Si2Ti3V2W (Pm); DFT-PBEsol; average of the 12 shortest interatomic distances from the V site 2.789 Å